Relaxed structures from a DFT study of Ca on Hf's site next to W on Hf's site in HfO2 (P21/c)

They can include metastable forms, forms that only their symmetry keeps from distorting, and reference structures, such as a clean host or a free molecule. Many lattices were held, and may come from another functional. Learned potentials proposed many of the starting structures, and made any amorphous part.

A supercell with the defect (1 Ca, 46 Hf, 96 O and 1 W atoms, charge -1, net moment 1 μB), relaxed in HSE06:
144
Lattice="-4.2489 10.3633 -5.2169 4.2489 10.3633 5.2169 11.0918 -5.1816 -5.2374" pbc="T T T"
W 7.764 5.438 -8.917
O 6.105 6.494 -8.012
O 6.673 3.884 -7.758
O 6.635 9.021 -7.732
O 8.276 6.044 -7.18
O 8.448 0.812 -7.023
O 3.36 6.052 -7.033
O 8.48 11.235 -7.046
Hf 5.088 4.97 -6.772
Hf 5.076 10.159 -6.763
Hf 7.328 2.376 -6.298
Hf 2.186 7.563 -6.31
Hf 7.276 7.582 -6.32
O -1.176 8.613 -6.063
O 9.03 8.616 -6.056
O 9.039 -1.758 -6.048
O 9.013 3.326 -6.01
O 3.912 3.463 -6.03
O 3.913 8.639 -6.039
O 5.731 6.448 -5.356
O 10.848 11.648 -5.356
O 10.908 -3.964 -5.298
O 5.716 1.244 -5.336
O 10.858 1.224 -5.348
O 0.617 6.453 -5.326
O 0.611 11.623 -5.348
O 5.741 11.626 -5.347
O 10.938 6.537 -5.239
O 1.107 9.124 -5.154
O 6.213 3.93 -5.123
O 6.212 9.117 -5.119
O 8.064 6.875 -4.472
O 8.019 1.701 -4.394
O 2.93 6.91 -4.426
O -2.217 12.037 -4.397
O 2.936 12.081 -4.432
O 8.055 12.09 -4.432
Hf 9.747 -2.374 -4.154
Hf 9.759 2.81 -4.179
Hf 9.79 7.967 -4.16
Hf 4.651 2.808 -4.147
Hf -0.47 8.011 -4.142
Hf 4.645 7.996 -4.145
Hf -0.428 13.183 -4.119
Hf 4.641 13.167 -4.143
Hf 9.783 13.192 -4.147
Hf 6.856 0.21 -3.711
Hf 11.99 0.219 -3.722
Hf 1.749 5.415 -3.69
Hf 6.877 5.398 -3.712
Hf 11.99 5.389 -3.719
Hf 1.744 10.569 -3.687
Hf 6.884 10.587 -3.705
Hf 11.986 10.583 -3.71
Hf 6.864 15.756 -3.696
O -1.802 9.495 -3.6
O 8.583 -0.875 -3.429
O 3.468 4.314 -3.416
O 8.587 4.312 -3.422
O 3.5 9.51 -3.429
O 8.591 9.495 -3.436
O 3.475 14.678 -3.415
O 8.567 14.655 -3.413
O 0.29 11.795 -2.765
O 5.301 1.335 -2.732
O 10.425 1.326 -2.739
O 0.156 6.496 -2.723
O 5.303 6.516 -2.74
O 10.413 6.506 -2.706
O 5.313 11.702 -2.731
O 10.419 11.711 -2.745
O 5.301 16.881 -2.725
O 0.73 8.965 -2.612
O 5.783 -1.343 -2.524
O 0.677 3.844 -2.497
O 5.777 3.848 -2.504
O 10.892 3.853 -2.48
O 5.795 9.025 -2.506
O 10.897 9.015 -2.521
O 5.777 14.213 -2.497
O 0.676 14.255 -2.49
O 2.503 0.869 -1.805
O 7.601 0.857 -1.811
O 12.744 6.049 -1.822
O 2.489 6.06 -1.817
O 7.614 6.061 -1.832
O 2.515 11.222 -1.803
O 7.616 11.235 -1.817
O 2.502 16.419 -1.817
Hf 9.337 10.148 -1.551
Hf 4.224 -0.216 -1.541
Hf -0.899 4.962 -1.528
Hf 4.198 4.969 -1.538
Hf 9.333 4.961 -1.537
Hf 4.221 10.145 -1.533
Ca -0.897 10.204 -1.512
Hf -0.893 15.334 -1.519
Hf 4.218 15.334 -1.526
Hf 1.323 2.379 -1.099
Hf 6.437 2.368 -1.091
Hf 11.556 2.377 -1.099
Hf 11.548 7.543 -1.104
Hf 1.289 7.596 -1.097
Hf 6.441 7.557 -1.097
Hf 1.335 12.73 -1.077
Hf 6.444 12.743 -1.09
Hf 1.338 17.923 -1.083
O 3.036 3.448 -0.795
O 8.148 3.464 -0.81
O 13.286 3.464 -0.814
O 3.051 8.634 -0.816
O 8.16 8.643 -0.82
O 3.052 13.833 -0.802
O 4.883 6.431 -0.127
O 9.976 6.432 -0.116
O 4.89 11.618 -0.117
O 0.242 3.902 0.115
O 5.347 3.922 0.114
O 10.46 3.922 0.112
O 5.355 9.105 0.111
O 10.471 9.098 0.085
O 0.236 14.329 0.108
O 5.361 14.301 0.106
O 0.269 19.503 0.136
O 0.323 9.033 0.202
O 2.095 6.866 0.787
O 7.184 6.907 0.791
O 12.283 6.894 0.781
O 2.144 12.045 0.796
O 7.178 12.094 0.802
O 2.075 17.246 0.796
Hf 3.777 7.983 1.071
Hf 8.901 7.988 1.065
Hf 3.794 13.172 1.078
Hf 6.007 5.403 1.524
Hf 6.01 10.578 1.522
O 2.599 4.28 1.816
O 2.633 9.483 1.82
O 7.731 9.505 1.78
O 2.609 14.663 1.802
O 4.441 6.525 2.49
O 4.447 11.703 2.514
O 4.934 9.032 2.73
Hf 3.363 10.14 3.693
